r²SCAN predicts that Na3Ti3Mo4Si4N16 (Pm) has a computed electronic band gap of 0.00 eV. HSE06+D3 gives BiAsS₄ (P4/n) a computed electronic band gap of 1.92 eV.